First-principles data

HSE06 predicts that monoclinic Ba2LaTaO6 in C2/m, #12 (under 2.5 GPa) has a calculated VBM–CBM gap of 5.15 eV. MACE-MPA-0 (machine-learned potential) gives monoclinic HfZrV10 in C2/m, #12 (remark: without LO-TO splitting) a highest phonon wavenumber at q = 0 (without LO–TO splitting) of 250 cm⁻¹.